Within r2SCAN meta-GGA, the 96 O atoms in amorphous InGaZnO₄ with a low mass density of 5.24 g cm⁻³ (defect-free, melt-quenched sample 3) (remark: such values missed their lab check; a learned potential made the glass) is found to have a mean size of the quadrupole coupling C_Q of ¹⁷O (over all) of 4.03 MHz, a mean size of the quadrupole coupling C_Q of ¹⁷O (over the 63 bonded to 3 metals) of 4.71 MHz and a mean size of the quadrupole coupling C_Q of ¹⁷O (over the 32 bonded to 4 metals) of 2.66 MHz.